Simulation summary

1. AgBaFTe (P4/nmm, No. 129): r2SCAN with spin–orbit coupling undoped thermopower at 900 K with ∇T along a -166 μV K⁻¹, thermoelectric power of the undoped crystal parallel to the c axis at 900 K -1236 μV K⁻¹